DFT results

## monoclinic Sr₃Ca₂Ge₂N₆ in C2/m
HSE06 results
theoretical bandgap: 3.11 eV